Calculated properties

r2SCAN+rVV10 run on PbSe3 (P2_1/m) finished: formation energy = -0.23 eV/atom